monoclinic HfMoO₅ [P2₁/c] by DFT-r2SCAN -> calculated minimum direct band gap 2.83 eV
orthorhombic Sr₂CrO₃ [Immm] by DFT-PBE -> calculated minimum direct band gap 0.34 eV
monoclinic K₂Pt₃Si₂S₈ [C2/m] by DFT-HSE06 -> calculated minimum direct band gap 3.10 eV
orthorhombic BiBeCl₅ [Cmcm] by r2SCAN+rVV10 -> calculated minimum direct band gap 3.15 eV